Compound; Space group; Case; Functional; Remark; Near-Fermi-level density of states (DOS, window half-width ≈ 0.4 eV) [states/eV per atom]
delta-TiH2; Fm-3m; F substituting for H, 1 in 16; optB88-vdW; -; 0.544
C15 ZrNi2; -; neutral antisite zirconium on the nickel sublattice, 24-atom cell; PBE; -; 1.028
Nb; Im-3m; neutral vacancy, 32-atom cell; PBEsol; doubtful; 1.250
MgZn; Pmma; -; RPBE; -; 0.308
VNbC2; R-3m; neutral oxygen interstitial, 28-atom cell; PBEsol; -; 0.415
Si2CGe; P3m1; neutral antisite silicon on the carbon sublattice, 36-atom cell; r2SCAN+rVV10; -; 0.180
Li4RhH4; I4/m; -; PBE; -; 0.140
SnSi4Ge2C3; Imm2; -; LDA; -; 0.078